compound & space group & method & mean atomic volume [Å³ per atom] \\
\hline
ZnMoF$_6$ & I4/mmm & PET-OMat-S (machine-learned potential) & 16.5 \\